First-principles data

1. β-Ga2O3 in C2/m, Ca on Ga's site next to Zr on Ga's site, charge +1, spin 1/2, on the Ga site with 6 O at a mean 2.00 Å and the Ga site with 6 O at a mean 2.00 Å, about C1 symmetry, nucleus: Ga with 6 O at 1.94 to 2.08 Å, 4.35 Å from the atom with the most spin: PBEsol on HSE06 geometries (remark: the isotropic part lacks core polarization) isotropic hyperfine parameter a(⁶⁹Ga) -12.4 MHz, dipolar hyperfine coupling T(⁶⁹Ga) (A∥ = A_iso + 2T) 0.79 MHz
2. GaN, F interstitial neighboring a Sn-for-Ga substitution, charge +1, spin 1/2, about C1 symmetry, nucleus: Ga with 4 N at 1.95 to 1.96 Å, 2.68 Å from the atom with the most spin: DD-PBE0 on HSE06 geometries (remark: the isotropic part lacks core polarization) isotropic hyperfine parameter a(⁶⁹Ga) -25.2 MHz, dipolar hyperfine coupling T(⁶⁹Ga) (A∥ = A_iso + 2T) 0.75 MHz
3. GaP, H interstitial neighboring a Mg-for-Ga substitution, charge -1, spin 1/2, about Cs symmetry, nucleus: Ga with 4 P at 2.35 to 2.36 Å, 3.87 Å from the atom with the most spin: PBEsol on HSE06 geometries (remark: this charge is never the stable one; the isotropic part lacks core polarization) isotropic hyperfine parameter a(⁶⁹Ga) 132 MHz, dipolar hyperfine coupling T(⁶⁹Ga) (A∥ = A_iso + 2T) 4.58 MHz
4. GaAs, Pt-for-Ga substitution, charge +1, spin 1, about Cs symmetry, nucleus: Ga with 4 As at 2.44 to 2.47 Å, 4.04 Å from the atom with the most spin, mean of 3 alike: HSE06 (remark: the ground state is unsure; sensitive to the k-mesh; rough, as it's sensitive to the k-mesh; the isotropic part lacks core polarization) isotropic hyperfine parameter a(⁶⁹Ga) 34.2 MHz, dipolar hyperfine coupling T(⁶⁹Ga) (A∥ = A_iso + 2T) 3.58 MHz